| Crystal | System | Method | Remark | Result |
|---|---|---|---|---|
| C-terminated W$_2$C(110) (ζ-Fe2N type)/Au(111) interface | - | r²SCAN+rVV10 | - | separation work 2.18 J/m2; W$_{ad}$ (capped at 2γ_metal) 2.18 J/m2; contact angle 39 degrees; interfacial separation 2.15 angstrom |
| Hf$_3$Si$_2$ contact on AlGaAs$_2$(110) | - | r2SCAN | - | areal energy density of the interface 0.94 J/m2 |
| TaCr$_2$ contact on AlGaN$_2$(000$\bar{1}$) | - | r2SCAN | - | areal energy density of the interface 1.54 J/m2 |
| a-Si$_{0.6}$Hf$_{0.4}$O$_{1.71}$N$_{0.19}$/Si$_3$Ge | - | r2SCAN | a learned potential made the glass; this method failed its lab check | mass density of the insulator 4.622 g/cm3; gate dielectric optical permittivity ε$_{opt}$ 2.876 |
| hexagonal WB$_2$(0001)/chalcopyrite CaGeN$_2$(101) | - | r²SCAN+rVV10 | - | smallest cross-interface atomic separation 2.03 angstrom; interface dipole potential step ΔV 2.99 eV |
| cubic SrF$_2$(111)/cubic RuAl(111) | - | r²SCAN+rVV10 | an idealized interface; this method failed its lab check | relaxed-ion inverse interface capacitance -1.2 m²/F; EOT increase with ions allowed to relax -0.4 angstrom |
| a-SiZrO$_4$/GaSb | - | r2SCAN | a learned potential made the glass; this method failed its lab check | mass density of the insulator 3.390 g/cm3; gate dielectric optical permittivity ε$_{opt}$ 2.972 |
| orthorhombic SrCaSn(101)/tetragonal Ca$_4$Sb$_2$O(001) interface | - | r²SCAN+rVV10 with HSE06 band edges | - | valence band step from Ca$_4$Sb$_2$O to SrCaSn 0.50 eV; conduction band step from Ca$_4$Sb$_2$O to SrCaSn -0.25 eV |
| tetragonal InGaP$_2$(100) [zincblende (110)]/tetragonal CdSnP$_2$(110) interface | - | r²SCAN+rVV10 | not checked against measurements | valence band step from CdSnP$_2$ to InGaP$_2$ -0.04 eV; conduction band step from CdSnP$_2$ to InGaP$_2$ 0.51 eV |
| palladium substitution for nickel at the NiSi$_2$(110)/Si(110) interface | incorporated dose: 1.59x10^14 at/cm2 | r2SCAN | another sort of site lies lower; an idealized interface; this method failed its lab check | energy difference, interstitial in the Si interior minus principal interface site 1.38 eV; impurity energy on the Si sublattice in the first atomic plane of NiSi$_2$, referenced to the principal interfacial site -0.15 eV; impurity energy on the Ni sublattice in the first atomic plane of NiSi$_2$, referenced to the principal interfacial site 0.00 eV; substitutional impurity energy on the nickel site in the second atomic plane of NiSi$_2$, referenced to the principal interface site 0.34 eV; substitutional impurity energy on the silicon site in the second atomic plane of NiSi$_2$, referenced to the principal interface site -0.12 eV; E$_{rel}$ (Ni site, NiSi$_2$ interior, main interface site = 0) 0.33 eV |
| PtSi contact on ZnS(110) | - | r²SCAN with HSE06 band edges | this method failed a lab check: a barrier's change between two contacts on one III–V crystal; this method failed a lab check: a barrier's change between two nitrides or other such compounds on Si or Ge | n-type SBH 1.71 eV; p-type SBH 1.64 eV |
| cubic BaF$_2$(111)/fcc Pd(111) | - | r²SCAN+rVV10 | this method missed its lab check | out-of-plane ε$_∞$ of the film 2.30 |